## hexagonal Ti (titanium) in P63/mmc, #194, tensile loading in the [0001] direction, uniaxial stress state
r2SCAN meta-GGA results
remark: in r2SCAN the structure is unstable, or nearly so, even before it's strained
volume change at 30% tensile strain: 12.2 %
volume change at 32.5% tensile strain: 13.7 %
volume change at 35% tensile strain: 15.5 %
volume change at 37.5% tensile strain: 17.1 %
volume change at 40% tensile strain: 19.1 %
volume change at 42.5% tensile strain: 20.8 %

## β-phase Si3N4(0001) with mixed surface termination, 6.0 NH2 plus 6.0 NH per nm², etch step (*N)2(*NH)Si(NH2) + COF2(g) → (*N)2(*NH)SiF + NH2(COF)(g) (COF2 replacing NH2), A = 1.50 nm² per surface cell
RPBE//r2SCAN+rVV10 results
remark: r2SCAN+rVV10 missed its lab check on barriers; a barrierless path may exist
barrier height measured from the adsorbed state: 0.73 eV
saddle-point energy relative to the separated reactants: 0.83 eV
reverse barrier from the adsorbed products: 2.68 eV
overall barrier including desorption (largest rise from any state to a later one): 0.83 eV

## B-substituted m-phase Hf0.5Zr0.5O2 (P21/c) with a B cation fraction of 12.5% and a compensating O-vacancy fraction of 3.12%, zero stress, one Hf14Zr14B4O62 special quasirandom structure (SQS)
r2SCAN+rVV10 results
remark: not checked against measurements
short lattice constant of the pseudocubic cell: 5.127 Å
intermediate pseudocubic lattice parameter: 5.150 Å
largest pseudocubic lattice parameter: 5.283 Å

## aq. reaction producing HCl + Ge(OH)4 from H2O + GeCl(OH)3, in pure water, 1 M undissociated molecules, continuum solvation only
r2SCAN-D4/SMD//B3LYP-D4 results
remark: checked against only a few measurements
free-energy change ΔG from reactants to products at 25 °C: 27.3 kJ mol⁻¹

## interstitial Rh in amorphous HfO2, q = +1, midgap Fermi level, mean over the most stable site in each supercell
HSE06 on r2SCAN geometries results
remark: not checked against measurements; a learned potential made the glass; the glass settled further in some cells
solution energy relative to a free Rh atom: -3.23 eV

## 4H-SiC in P63mc, F on C's site next to P on Si's site, in its lowest form at each charge
HSE06 hybrid DFT results
remark: not checked against measurements
change in defect formation energy at -1.5% volumetric strain under hydrostatic deformation, charge state +1, Fermi level at the VBM: 121 meV
change in defect formation energy at +1.5% volumetric strain under hydrostatic deformation, charge state +1, Fermi level at the VBM: -122 meV
formation energy at +2% (001) biaxial strain relative to the unstrained crystal, charge state +1, Fermi level at the valence band maximum: -349 meV
strain-induced shift in formation energy for the lowest-energy defect orientation, uniaxial stress along [100], -1% strain, q = +1, E_F = E_VBM: 103 meV
strain-induced shift in formation energy for the lowest-energy defect orientation, uniaxial stress along [100], +1% strain, q = +1, E_F = E_VBM: -72 meV

## bilayer of H-WSTe (Te-W-S from the bottom) on WSe2 in AbA AcA stacking, registry given bottom first, anions in caps, strained to a shared lattice constant a
DFT-LDA results
remark: not checked against measurements
total energy referenced to the AbA BaB-stacked structure: 83.05 meV per unit cell
van der Waals gap (distance between facing atomic planes): 3.932 Å
potential step ΔV (upper minus lower vacuum): -1311.8 mV

## bare TiN(100), C atom (bonded to 3 H and C; one of 3 alike) of intact adsorbed GaEt3, coverage 0.86 per nm²
r2SCAN+rVV10 results
shortest C-H bond distance: 1.09 Å
maximum bond distance r_max(C–H): 1.10 Å
internuclear distance of the carbon-carbon bond: 1.53 Å
Δz above the uppermost heavy atom of the adsorbate-free surface: 3.2 Å

## gas-phase dissociative ionization e⁻ + GaMe3(OH2) → GaMe3 + H2O⁺ + 2 e⁻
CCSD(T)//ωB97X-D3(BJ) results
remark: not checked against measurements
thermochemical onset at 0 K: 12.93 eV

## polar orthorhombic Hf0.5Zr0.5O2 (space group 29) with cation-site Mg at 3.12% and compensating O vacancies on 1.56% of the O sublattice, (111) film, +3% biaxial strain, Zr16Hf15MgO63 SQS cell, homogeneous polarization switching with polar and spacer layers interchanged
DFT-LDA results
remark: not checked against measurements
end-point energy difference of the switching path (final minus initial) at fixed dopant arrangement: 12.0 meV per formula unit
half of the polarisation reversal 2P_s along the c-axis: 44.1 μC cm⁻²

## a free-standing (001) film of 5 cation layers cut from brookite (Pbca) TiO2, indexed on a 9.2 × 5.4 × 5.1 Å cell, bare
one-shot HSE06 on r2SCAN+rVV10 orbitals and geometries results
remark: this method missed its lab check; the k-mesh can miss a band edge
IE from the bulk valence band edge (two-face mean): 8.17 eV

## zinc-blende aluminum monophosphide in F-43m, #216, substitutional carbon on the phosphorus site (CP), 1×10²⁰ cm⁻³ of defects in the -1 charge state, neglecting phonon-carrier scattering
r2SCAN + T-matrix and Boltzmann transport results
remark: this method missed its lab check on dopants that give free carriers
LTC at 300 K with the defect modelled solely by its mass difference ΔM: 90.5 W/(m·K)

## NH2 adsorbed on Ru(0001) precovered with 1.3 dmbd per nm², 1.59 nm² cell, dmbd: 2,3-dimethylbutadiene
optB88-vdW//rev-vdW-DF2 results
remark: the same calculation in rev-vdW-DF2 missed its lab check on clean surfaces; the clean surface's cell may differ in width
adsorption energy difference from the bare surface (positive if weaker): 0.05 eV

## Ni(CO)4/δ-Ni2Si(100) (Ni-terminated, axes b < a < c)
rev-vdW-DF2 results
remark: this method missed its lab check on binding energies; some starts fell apart, so it may be short-lived
adsorption Gibbs free energy ΔG_ads(T, p) at T = 200 °C and p = 10 Pa, harmonic approximation: -0.73 eV
adsorption Gibbs free energy ΔG_ads(T, p) at T = 300 °C and p = 10 Pa, harmonic approximation: -0.47 eV
adsorption Gibbs free energy ΔG_ads(T, p) at T = 400 °C and p = 10 Pa, harmonic approximation: -0.21 eV

## hydroxylated m-ZrO2(-111) with 4.5 bridging OH/nm², bis(2,4-dimethylpentadienyl)ruthenium adsorbed, slab cell with a surface area of 1.33 nm²
transition-state theory on optB88-vdW//r2SCAN+rVV10 results
remark: not checked against measurements
Arrhenius E_a for molecular desorption at 250 °C: 1.05 eV
decadic logarithm of the molecular desorption rate constant in s⁻¹ at 150 °C: 5.1
decadic logarithm of the molecular desorption rate constant in s⁻¹ at 250 °C: 7.5
decadic logarithm of the molecular desorption rate constant in s⁻¹ at 350 °C: 9.1
decadic logarithm of the molecular desorption rate constant in s⁻¹ at 450 °C: 10.3

## gas-phase reaction Mo(NEt2)5 → Mo(NHEt)(NEt2)4 + C2H4
PBE0-D3(BJ) results
remark: not checked against measurements
ΔrH(298 K): 49.2 kJ mol⁻¹
reaction entropy ΔS_r (298 K, 1 bar): 194 J/(mol K)

## Si–O bond scission in aqueous Si(OH)2F-OSi(OH)3, a molecular model of SiO2, by H2O with the aid of H3PO4, plus 3 explicit H2O, etchant conc. 1 M, proceeding associatively
ωB97M-V/SMD//B3LYP-D4 results
remark: this method missed its lab check
Gibbs free energy barrier at 25 °C (largest rise from the reactants or any preceding minimum): 49.4 kJ mol⁻¹
base-10 logarithm of the per-bond Eyring rate in s⁻¹ at 25 °C and an etchant concentration of 1 mol L⁻¹: 4.1
log k_2 (Eyring, per bond, k_2 in M⁻¹ s⁻¹, 25 °C, infinite dilution): 4.1

## the reaction Co(CH2CHCH2)(CO)3* + H* → Co(CO)3* + CH3CHCH2* on Si-terminated CoSi2(111)
harmonic transition-state theory on rev-vdW-DF2 results
remark: this method missed its lab check on barriers; the path may rise further; a lower path, on which other bonds change too, may exist; only an estimate, as no saddle converged
log10 of the reverse rate constant in s⁻¹ at 300 °C, per site at unit coverages: -7.8

## CH3CHI adsorbate on Mo(110) precovered with acetylacetonate (acac) at an areal density of 2.3 nm⁻², 1.75 nm² cell, acac: acetylacetonate
r2SCAN+rVV10//rev-vdW-DF2 results
remark: the same calculation in rev-vdW-DF2 missed its lab check on clean surfaces; an adsorbed state may be short-lived
E_f [CH4(g)/HI(g)/H2(g) reference]: 1.27 eV

## CCN* → CN* + C* on Si-terminated TaSi2(10-12)
RPBE//rev-vdW-DF2 results
remark: not checked against measurements; the surface itself rearranges
reaction energy with each species adsorbed separately: 0.75 eV

## the gas-phase dissociation HfF2(NH2) → HfF(NH2) + F
r2SCAN-D4//ωB97X-D3(BJ) results
remark: not checked against measurements; the spin-orbit correction may lower a closed shell slightly too much
energy required to break the bond at T = 0 K: 7.03 eV

## ZnO:Br (P63mc, [Br] = 1.2×10²¹ cm⁻³, 2.78% of O sites), neutral dopants on a regular lattice, r2SCAN cell of the dopant-free crystal, SOC off
TASK on r2SCAN geometries results
remark: the same calculation in HSE06 missed its lab check
absorption-edge blueshift of the pristine host in the rigid-band approximation (RBA) at equivalent electron doping: 1.281 eV
optical mass for the same number of electrons added to the frozen bands of the undoped host: 0.460 mₑ
rigid-band unscreened plasma energy of the pristine host at equal electron density: 1.88 eV

## Cl2 on dehydrated amorphous SiO2 with strained, exposed Si and 1.4 free OH/nm², associative (non-dissociative) adsorption at 0.69 nm⁻²
rev-vdW-DF2//r2SCAN+rVV10 results
remark: the same calculation in r2SCAN+rVV10 missed its lab check; one small patch, and a learned potential made the glass; the surface is metastable, as it has a lower form
adsorption energy, negative when adsorption is favourable: -0.36 eV

## the gas-phase reaction TeH(iBu) → TeH + iBu
a collision-limit estimate on r2SCAN-D4//PBE0-D3(BJ) results
remark: not checked against measurements; spin-orbit coupling is treated only roughly
log10 k_∞ (s⁻¹), upper bound, 200 °C: -3.6
log10 k_∞ (s⁻¹), upper bound, 300 °C: 0.2
log10 k_∞ (s⁻¹), upper bound, 400 °C: 2.8

## WF6 adsorbed on bare MgO(100), coverage 0.71 per nm², intact
r2SCAN+rVV10 results
remark: a bond of the surface opens
minimum F-Mg distance between adsorbate F and surface Mg: 2.06 Å
minimum W-O distance between adsorbate W and surface O: 1.94 Å
largest change in d(W–F) from the free to the adsorbed molecule: 0.094 Å

## amorphous HfO2 with 6.7 OH per nm², 1,3-dimethylimidazol-2-ylidene adsorbed, 1.19 nm² cell, gas at 10 Pa
transition-state theory on HSE06-D3(BJ)//r2SCAN+rVV10 results
remark: not checked against measurements; one patch of a glass that a learned potential made
base-10 logarithm of the equilibrium fractional coverage of the intact adsorbate at 250 °C, without reactions: 0.0

## one Zn atom replacing one Si atom 4.4 Å under the Si-terminated (112) face of MoSi2 in its tetragonal form
BEEF-vdW on rescaled rev-vdW-DF2 geometries results
remark: the same calculation in rev-vdW-DF2 missed its lab check on pure metals
substitution energy of Zn for Si relative to bulk Zn and bulk Si: 1.27 eV

## clean tungsten (110) surface, reaction [C2H5O]* + Ru(tmm)(CO)3 → [C2H5O]Ru(tmm)(CO)2* + CO (Ru(tmm)(CO)3 = tricarbonyl(trimethylenemethane)ruthenium) at a full inhibitor layer of ethanol (bound by EtOH → C2H5O* + ½ H2; 6.7 per nm²), less one molecule per cell,, slab cell with a surface area of 1.48 nm²
optB88-vdW//r2SCAN+rVV10 results
remark: not checked against measurements; from a constrained structure, not a true saddle; the reference layer relaxed to a lower form
ΔE‡ relative to the separated reactants: 4.03 eV
barrier height measured from the adsorbed state: 4.43 eV

## SiHCl3* → SiHCl2* + Cl* on the Si-terminated tetragonal WSi2(112) surface
rev-vdW-DF2 results
remark: not checked against measurements
reaction energy with each species adsorbed separately: -1.37 eV

## zinc-blende indium monophosphide, substitutional ruthenium on the indium site (RuIn)
DD-RSH-CAM results
remark: less sure for a partly filled d or f shell; a charge may not be stable
trap level E_t − E_v (0/−): 1.43 eV
trap depth E_c − E_t (0/−): 0.02 eV

## amorphous InGaO_x (In/Ga = 3/1), O atom (bonded to 4 In at 2.08 to 2.35 Å), non-defective cell, melt-quench realization 3
HSE06 on r2SCAN geometries results
remark: such values missed their lab check; a learned potential made the glass
oxygen-17 quadrupolar coupling C_Q: 4.31 MHz

## vacant O site in amorphous In–Ga–Zn oxide (In:Ga:Zn = 1:1:2), N = 162 atoms, sample 2
HSE06 hybrid DFT results
remark: a learned potential made the glass; not checked against measurements
migration energy for long-range transport measured from the global-minimum site, charge state +2: 1.39 eV